Calculated properties

Compound & Symmetry & Theory & Result \\
\hline
YScMg4 & F-43m & r2SCAN meta-GGA & reflectance dip wavelength 650 nm; minimum reflectance of the dip 45 % \\
Sr2Pd4Zn3Ge & P-4m2 & r2SCAN meta-GGA & stiffness matrix element C11 115 GPa; stiffness matrix element C12 49.1 GPa; stiffness matrix element C13 81.8 GPa; stiffness matrix element C33 106 GPa; stiffness matrix element C44 26.7 GPa; stiffness matrix element C66 3.2 GPa \\
Fr2LiPS4 & Fddd & HSE06 hybrid DFT & theoretical band-gap energy 3.89 eV \\
SrNiIn3 & Pnma & r2SCAN meta-GGA & bare plasma frequency ωpl 3.23 eV; root-mean-square Fermi velocity 5.04 ×10⁵ m/s; ρλ 25.7 ×10⁻¹⁶ Ω m²; minimum plasma frequency 2.37 eV; maximum plasma energy ħω_p 4.29 eV; product of resistivity and electron mean free path along the most favourable axis 15.2 ×10⁻¹⁶ Ω m² \\
ScMn5Al7 & Imm2 & r2SCAN meta-GGA & scandium 3d occupation number per atom 1.9; centre of gravity of the occupied Sc 3d states with respect to the Fermi energy -1.90 eV; manganese 3d occupation number per atom 5.8; centre of gravity of the occupied Mn 3d states with respect to the Fermi energy -2.67 eV; aluminum 3p occupation number per atom 2.4; centre of gravity of the occupied Al 3p states with respect to the Fermi energy -3.61 eV \\
ZrTa4Ru5 & P4/mmm & r2SCAN meta-GGA & E_coh (SOC) 7.05 eV atom⁻¹ \\
CsRbMoSe4 & P21/m & r2SCAN+rVV10 shifted to the HSE06 gap & refractive index n for 589 nm light polarised at 13° to the c axis 3.04; index of refraction along b at a wavelength of 589 nm 3.32; refractive index at 589 nm for light polarized at 32° to a 3.54 \\
Y3ScCSb2 & Immm & r2SCAN meta-GGA & Im ε_inter at ħω = 3 eV 12; Im ε_inter at ħω = 5 eV 9.5 \\
Zn2B2O5 & P-1 & r2SCAN with spin–orbit coupling & spin-splitting energy ΔE (VB) 0.00 meV; spin-splitting coefficient αVB 0.00 eV Å; conduction-electron spin splitting 0.00 meV; coefficient α of the linear-in-k spin splitting in the conduction band 0.00 eV Å \\
La3Zn3Si & Imm2 & r2SCAN meta-GGA & stiffness matrix element C11 72.5 GPa; stiffness matrix element C12 46.1 GPa; stiffness matrix element C13 40.4 GPa; stiffness matrix element C22 94.1 GPa; stiffness matrix element C23 28.9 GPa; stiffness matrix element C33 84.9 GPa \\
TaVB2 & Amm2 & r2SCAN meta-GGA & average Ta Bader charge 1.18 e; average V Bader charge 1.04 e; average B Bader charge -1.11 e \\
Hf4RhIn & P4/mmm & r2SCAN meta-GGA & C_abs/V of a small sphere in water (400–700 nm) 12 μm²/μm³; C_abs/V of a small sphere in water (700–1350 nm) 4.9 μm²/μm³ \\